First-principles data

| Compound | Space group | Theory | Shear modulus [GPa] | Young's modulus [GPa] | Poisson ratio | Mass density [g/cc] | Hydrostatic bulk modulus [GPa] | Elastic anisotropy (universal index) |
|---|---|---|---|---|---|---|---|---|
| LaAg3Zn2 | P6/mmm | r²SCAN | 32.9 | 87.4 | 0.33 | 8.23 | 84.1 | 0.06 |
| K3Nb3O6(BO3)2 | P31m | r²SCAN | 49.1 | 130 | 0.33 | 3.82 | 115 | 2.8 |
| SrAl3Ge3 | R-3 | r²SCAN | 27.5 | 69.4 | 0.26 | 3.76 | 47.0 | 0.72 |
| RbLaS2 | R-3m | r²SCAN+rVV10 | 24.4 | 61.3 | 0.26 | 3.95 | 41.9 | 0.59 |
| ordered Hf0.25Zr0.75 | Pmm2 | r²SCAN | 46.4 | 120 | 0.30 | 8.09 | 98.9 | 0.07 |
| Mo3Mn3B8 | Pmm2 | r²SCAN | 197 | 475 | 0.20 | 7.21 | 265 | 0.05 |
| pyrochlore Nd2Tc2O7 | - | r²SCAN | 94.1 | 244 | 0.29 | 6.94 | 197 | 0.08 |
| Zr2VAl3 | R-3m | r²SCAN | 94.1 | 223 | 0.19 | 4.86 | 119 | 0.07 |